DFT results

Task: estimate the AM05 result for VTiC₂ (P4/mmm, no. 123).
Answer: near-Fermi-level density of states (DOS, window half-width ≈ 0.2 eV) 0.431 states/eV per atom and average Fermi velocity 4.259 10⁵ m/s